DFT results

[PBEsol] ordered In0.75Ga0.25As (space group P3m1), neutral point defect V_In (site 2 of 3), 32-atom host supercell: calculated ε(lowest unoccupied) − ε(highest occupied) = 0.000 eV